At the r2SCAN level, PtBe (space group No. 221) shows an interband ε2 at 0.5 eV of 20, an interband ε2 at 0.75 eV of 27, an interband ε2 at 1 eV of 21, an interband ε2 at 1.25 eV of 18, an interband ε2 at 1.5 eV of 16 and an interband ε2 at 2 eV of 15.
According to r2SCAN, YIrZn (space group No. 62) has an interband ε2 at 0.5 eV of 45, an interband ε2 at 0.75 eV of 30, an interband ε2 at 1 eV of 33, an interband ε2 at 1.25 eV of 35, an interband ε2 at 1.5 eV of 27 and an interband ε2 at 2 eV of 25.